{"compound": "CH3CH2CH2C(a) → CH2CH2CH2C(a) + H(a) on the Ru(0001) facet", "method": "RPBE//rev-vdW-DF2", "remark": "not checked against measurements", "reaction energy (each species adsorbed separately) [eV]": 0.10}
{"compound": "step Al(CH3)2ClI* + Cu* → Al(CH3)ClI* + Cu(CH3)* on the Al-terminated (001) facet of the θ phase of CuAl2", "method": "RPBE//rev-vdW-DF2", "remark": "this method puts whole depositions too far uphill; the surface itself rearranges", "reaction energy (each species adsorbed separately) [eV]": -0.25}
{"compound": "reaction Mo(N(CH3)2)* + O* → Mo(CH3NCH2)* + OH* on Mo(110)", "method": "r2SCAN+rVV10//rev-vdW-DF2", "remark": "this method puts whole depositions too far uphill", "reaction energy (each species adsorbed separately) [eV]": 0.30}
{"compound": "reaction HMe-amd* → Me-amd* + H* on Al/Ni-terminated NiAl(110)", "system": "HMe-amd: N,N'-dimethylacetamidine, Me-amd: N,N'-dimethylacetamidinate", "method": "r2SCAN+rVV10//rev-vdW-DF2", "remark": "not checked against measurements", "reaction energy (each species adsorbed separately) [eV]": -0.32}
{"compound": "bare TiN(100) slab", "system": "reaction IMe → C5H8N2* (in which its C bonds to the surface's N; IMe = 1,3-dimethylimidazol-2-ylidene), lateral cell area: 1.16 nm²", "method": "RPBE//r2SCAN+rVV10", "remark": "not checked against measurements", "reaction energy (from the separated reactants to the adsorbed products) [eV]": 0.61}
{"compound": "W (110), bare", "system": "reaction Hf(NEtMe)4 → C12H31HfN4* + H* (by C-H scission; Hf(NEtMe)4 = tetrakis(ethylmethylamido)hafnium) at a full inhibitor layer of butylphosphonic acid (bound by BuPO3H2 → PC4H10O3* + ½ H2; 5.4 per nm²), less one molecule per cell,, lateral cell area: 1.48 nm²", "method": "optB88-vdW//r2SCAN+rVV10", "remark": "not checked against measurements; the reference layer relaxed to a lower form", "reaction energy (from the separated reactants to the adsorbed products) [eV]": 1.55}
{"compound": "reaction Al(CH3)(Cp)* → Al(CH3)* + (Cp)* on Al-terminated Al3Ta(110)", "method": "rev-vdW-DF2", "remark": "this method puts whole depositions too far uphill", "reaction energy (each species adsorbed separately) [eV]": 0.13}
{"compound": "amorphous TiO2 film surface with an areal OH density of 4.1/nm²", "system": "reaction O-H* + MoCl5 → O-MoCl4* + HCl at a full inhibitor layer of aniline (bound by aniline + OH* → C6H6N* + H2O; 2.7 per nm²), lateral cell area: 1.46 nm²", "method": "rev-vdW-DF2//r2SCAN+rVV10", "remark": "not checked against measurements; one patch of a glass that a learned potential made", "reaction energy (from the separated reactants to the separated products) [eV]": 0.03}
{"compound": "cleavage of bromine from surface-bound SiBr3CH3, with SiBr2CH3 and Br both staying adsorbed, on TaSi2(10-12) terminated by silicon", "method": "RPBE//rev-vdW-DF2", "remark": "not checked against measurements", "reaction energy (each species adsorbed separately) [eV]": -0.55}
{"compound": "SiI2N(CH3)2(a) → SiIN(CH3)2(a) + I(a) on the Si-terminated (112) face of the tetragonal polymorph of MoSi2", "method": "optB88-vdW//rev-vdW-DF2", "remark": "not checked against measurements", "reaction energy (each species adsorbed separately) [eV]": -0.28}
{"compound": "otherwise clean Si(001)-2×1 with one As atom in the nearest like top site not bonded to the site", "system": "reaction H* + H* → H2(g) (recombinative desorption) at neighbouring atoms of two dimers in one row (Si-H and Si-H), 2.36 nm² slab cell", "method": "r2SCAN+rVV10", "remark": "not checked against measurements; a bare dimer is flat rather than buckled in some state", "reaction energy (to the separated products) [eV]": 2.03, "reaction energy (to the adsorbed products, before desorption) [eV]": 2.14}
{"compound": "CH2C(C)CH2* dissociation into CH2CC* + CH2* on the nitrogen-terminated (10-11) surface of ε-TaN", "method": "r2SCAN+rVV10//rev-vdW-DF2", "remark": "not checked against measurements", "reaction energy (each species adsorbed separately) [eV]": -0.82}
{"compound": "amorphous Ta2O5 with 4.7 OH per nm²", "system": "reaction HfCp2Me2 → Hf(C5H5)2Me* + Me* (HfCp2Me2 = bis(cyclopentadienyl)dimethylhafnium), 1.27 nm² cell", "method": "rev-vdW-DF2//r2SCAN+rVV10", "remark": "not checked against measurements; one patch of a glass that a learned potential made; the slab has a lower form", "reaction energy (from the separated reactants to the adsorbed products) [eV]": -1.30}
{"compound": "the reaction Mo((CH3)3CN)(N(CH3)2)* → Mo((CH3)3CN)* + N(CH3)2* on Mo/N-terminated β-Mo2N(001)", "method": "rev-vdW-DF2", "remark": "this method puts whole depositions too far uphill; the program warned about an electronic state", "reaction energy (each species adsorbed separately) [eV]": 1.15}
{"compound": "*RhCl(CO)2 + *AlH2 → *Rh(CO)2 + *AlH2Cl on the mixed Al/Rh-terminated RhAl(110) surface", "method": "RPBE//rev-vdW-DF2", "remark": "this method puts whole depositions too far uphill", "reaction energy (each species adsorbed separately) [eV]": -1.56}
{"compound": "the reaction SiI3CH3* → SiI2CH3* + I* on Si-terminated C54-TiSi2(111)", "method": "r2SCAN+rVV10//rev-vdW-DF2", "remark": "not checked against measurements", "reaction energy (each species adsorbed separately) [eV]": -0.96}